DFT results

Pb substituting for Ir in Nb3Ir (Pm-3n) (1 in 8) was studied in r2SCAN+SOC, where its density of states within about 0.4 eV of the Fermi energy equals 0.765 states/eV per atom.
Within SOGGA, the (110) surface plane of Al4 Rh1 Ru3 (P4/mmm) (6.3 Å thick film) is found to have a density of states within about 0.2 eV of the Fermi energy of 0.872 states/eV per atom.